Calculated properties

compound; space group; case; method; result
Zr2BC; Amm2; -; DFT-LDA; calculated bandgap energy 0.00 eV
MgCdO2; R3m; at 4 GPa; HSE06 hybrid DFT; calculated lowest direct bandgap 2.207 eV